{"compound": "amorphous SiO2 (4.1 F nm⁻²)", "system": "etch step (*O)2SiF2 + Cl2(g) → (*O)SiClF2 + *OCl (Cl2 breaking the Si-O back bond; once the site has reacted with 1 HF), initial Si site coordination: 2 F at 1.56/1.57 Å + 2 O at 1.60/1.60 Å, A_cell = 1.45 nm²", "method": "transition-state theory on ωB97M-V//r²SCAN+rVV10", "remark": "r2SCAN+rVV10 missed its lab check on barriers; a lower path may exist; one patch of a glass that a learned potential made; one site of one small amorphous model; the surface is metastable, as it has a lower form", "log10 of the rate of crossing the barrier in s⁻¹ (from the gas at 1 Torr, per free site, 25 °C)": -55.2, "log10 of the rate of crossing the barrier in s⁻¹ (from the gas at 1 Torr, per free site, 250 °C)": -31.0, "log10 of the rate of crossing the barrier in s⁻¹ (from the gas at 1 Torr, per free site, 600 °C)": -17.9, "log10 of the rate constant of crossing the barrier in s⁻¹ (from the adsorbed state, 25 °C)": -49.7, "log10 of the rate constant of crossing the barrier in s⁻¹ (from the adsorbed state, 250 °C)": -23.7, "log10 of the rate constant of crossing the barrier in s⁻¹ (from the adsorbed state, 600 °C)": -9.8}
{"compound": "Ge(110) surface with Cl termination", "system": "reaction AsH3(g) + Cl* → AsH2* + HCl(g) (exchange with a surface group; the two bonds swap partners) at a surface Ge atom, surface supercell of 1.36 nm²", "method": "transition-state theory on HSE06-D3(BJ)//r²SCAN+rVV10", "remark": "not checked against measurements; includes the strain of a crowded layer", "log10 of the rate of crossing the barrier in s⁻¹ (from the gas at 1 Torr, per free site, 300 °C)": -14.4, "log10 of the rate of crossing the barrier in s⁻¹ (from the gas at 1 Torr, per free site, 400 °C)": -11.9, "log10 of the rate of crossing the barrier in s⁻¹ (from the gas at 1 Torr, per free site, 500 °C)": -10.1, "log10 of the rate constant of crossing the barrier in s⁻¹ (from the adsorbed state, 300 °C)": -6.6, "log10 of the rate constant of crossing the barrier in s⁻¹ (from the adsorbed state, 400 °C)": -4.1}